- ordered Hf0.5Zr0.5O2 (P2_1/c), (001) biaxial strain, ε∥ = +3%, ε⊥ = 0: WC theoretical smallest direct gap 3.357 eV